Computed values

MnNi2Zn [Fm-3m], (110) surface, 4.0 Å film | HISS | magnetic moment 1.5 μB per atom
B2FeMn2 [P4/mbm, no. 127] | PBEsol | density of states within about 0.4 eV of the Fermi level 0.829 states/eV per atom | spin polarisation near the Fermi level 13.53 % | largest spin moment on one atom 1.574 μB
Ca2Pd6Sb3 [P-62m, no. 189], (10-10) surface, 19.7 Å film | r2SCAN (remark: doubtful) | density of states within about 0.2 eV of the Fermi level 0.346 states/eV per atom
Au3Rh2Y3, (10-10)-oriented film, about 12 Å thick (on the ordered crystal's own axes), with Co for the outermost Rh | HSE06 | density of states within about 0.2 eV of the Fermi level 0.393 states/eV per atom
Al6AsGa2N6P [Cm, no. 8] | HSE06 (remark: doubtful: it includes the strain energy of another functional's geometry) | energy of mixing from GaAl3N3As and GaAl3N3P in the Pm structure 1.259 meV/atom
B3 MgTe, Zr-for-Mg substitution, 1 in 16 | PBEsol | net spin moment of the cell 2 μB | largest spin moment on one atom 1.160 μB
O2STeZr2 [Imma, no. 74] | HSE06+D3 (remark: doubtful: the cell and its end members may not have kept one structure) | energy of mixing from ZrOTe and ZrOS in the P4/nmm structure 48.80 meV/atom
Ba2NaO6Ru, (110)-oriented film, about 12 Å thick | PBEsol | density of states within about 0.2 eV of the Fermi level 0.528 states/eV per atom | spin polarisation near the Fermi level 56.99 % | largest spin moment on one atom 0.482 μB